According to DFT-r2SCAN, the coincidence interface of Cu(111) with C-terminated 3C-SiC(-1-1-1) (matched at 13:9 surface cells, rotated by 13.9°, SiC strained by -1.4% and -1.4%) (remark: an idealized interface) has a lowest formation energy of an interfacial Cu vacancy (against bulk Cu) of 0.57 eV and a lowest formation energy of an interfacial Cu interstitial (against bulk Cu) of 2.75 eV.
According to r²SCAN+rVV10, the coincidence interface of Cu(111) with two sheets of 2H-MoS2 (matched at 19:12 surface cells, rotated by 6.6°, MoS2 strained by -0.2% and -0.2%) (remark: an idealized interface) has a lowest formation energy of an interfacial Cu vacancy (against bulk Cu) of 0.37 eV and a lowest formation energy of an interfacial Cu interstitial (against bulk Cu) of 1.56 eV.